| formula | theory | remark | site-to-site SD of min. single-hop barrier (2 metal-bound H → H₂, charge 0) [eV] |
|---|---|---|---|
| oxygen vacancy containing two hydrogen atoms, low-density amorphous InGaZnO₄, 5.53 g/cc | DFT (r2SCAN) | a learned potential made the glass; not checked against measurements | 0.31 |